DFT results

We ran r2SCAN+rVV10 on the band of the skeletal bend at N bonded to two C, Hf and Mg (mixed with the Hf-N stretch of N bonded to two C, Hf and Mg; one mode per cell) at the reacting site after the step Mg-O-H* + Hf(NMe2)4 → Mg-O-Hf(NMe2)3* + HNMe2 (earlier: MgCp2 binds at O-H and loses Cp as CpH, then H2O replaces the grafted group's Cp with OH, releasing CpH) on hydroxylated α-cristobalite SiO₂(101) (single silanols, 4.9 OH/nm²) (cell covering 1.6 square nanometres) (remark: such values missed their lab check in r2SCAN+rVV10; the product may have lower forms) and found that its harmonic wavenumber is 496 cm-1 and its harmonic wavenumber with D in place of H is 441 cm-1.